Computed values

compound, symmetry, system, theory, result
Mg2TaON2, No. 194, -, r²SCAN, average volume per atom 10.0 Å³ per atom
rock-salt SnAs, -, spin-orbit: if heavy, "Eliashberg theory (on r²SCAN's linear response, with PBEsol's spin-orbit correction)", "intrinsic coherence length ξ0 (r²SCAN, SOC-corrected where applicable) 750 nm; λep⟨(ħω)²⟩ in r²SCAN, including any correction for spin–orbit coupling 116 meV²"
YIn5N6, No. 157, "temperature: 300, grain: 50", "Boltzmann equation in PET-MAD, on a structure that the potential relaxed and DFT didn't", "mean lattice thermal conductivity κL at room temperature (BTE, machine learning potential) 47.83 W/mK; highest principal lattice thermal conductivity at room temperature from the Peierls–Boltzmann equation with a machine-learned force field 50.01 W/mK; lowest directional lattice thermal conductivity at room temperature from the Boltzmann transport equation with a machine-learning interatomic potential 46.75 W/mK; lattice thermal conductivity anisotropy ratio κ_max/κ_min at room temperature (BTE, machine-learned potential) 1.07; average lattice thermal conductivity without isotope scattering at room temperature from the Boltzmann transport equation with a machine-learned interatomic potential 48.08 W/mK; mean frequency-normalised phonon linewidth at room temperature from MLIP-based Boltzmann transport 0.30 %"
Cu6SnSb, No. 187, -, r²SCAN, density 9.04 g/cm³; decomposition energy (negative if stable) 66 meV/atom; cohesion energy 3.59 eV/atom; DOS at the Fermi level 0.25 per eV per atom
CaC6, No. 166, -, r²SCAN, G 112 GPa; modulus of elasticity 276 GPa
Cu4CdZnO8, F-43m, -, HSE, calculated Eg (direct) 1.95 eV
Li19Cu2Zn3Si8, P-4, "wavelength: 633, thickness: 10", GGA-PBEsol, plasma energy (minimum over polarisation directions) 4.57 eV; intermediate principal plasma energy normalized to the largest 0.97; width of the transparency window above the lowest plasmon 0.31 eV; reflectance R at λ = 633 nm 16 %; −Re(ε)/Im(ε) at a wavelength of 633 nm 0.00; L* 63
CaPbSe2, R-3m, -, "HSE06 with spin-orbit coupling where it matters, averaged at 300 K", avg. mh* at the HSE06 level 0.29 m0
Mg3Zr9C2N10, No. 164, -, r²SCAN, lowest principal value of ρe-ph at room temperature from the r2SCAN functional 18.26 μΩ·cm; resistivity anisotropy ρ_max/ρ_min (r2SCAN) 1.17; phonon-limited resistivity at 77 K from the Ziman formula (r2SCAN) 1.23 μΩ·cm; phonon-limited (1/ρ)(dρ/dT) at room temperature from r2SCAN 0.483 % per K; Drude relaxation time at room temperature (r2SCAN) 11.2 fs; Drude plasma frequency calculated with r2SCAN 4.76 eV
Mg6WO8, Cmmm, -, HSE, calculated Eg (direct) 1.86 eV
LiAgCdSnSe4, No. 82, temperature: 300, r²SCAN, c-axis lattice thermal conductivity at room temperature from the Boltzmann transport equation with r2SCAN 1.48 W/mK
Na2CuTiO4, P-1, -, "r²SCAN+U, with HSE06's ε∞", static k value 22.5